Computed values

DFT-PBEsol predicts that the (11-20) surface plane of ordered In<sub>0.2</sub>Ga<sub>0.8</sub>As<sub>0.8</sub>Sb<sub>0.2</sub> [R3m] (film 6.2 angstroms in thickness) has a surface energy of 0.61 J/m^2. optB86b-vdW gives an isolated sheet of BiSnSbTe<sub>4</sub> [R-3m] (2 ML) an ionisation energy of 4.96 eV.